Calculations on La$_4$TeSe$_3$Cl$_4$ (Fmm2, no. 42) with DFT (r2SCAN) (remark: doubtful: it includes the strain energy of another functional's geometry) yield a mixing energy relative to LaSeCl and LaTeCl in the Pmmn structure of 10.82 meV/atom.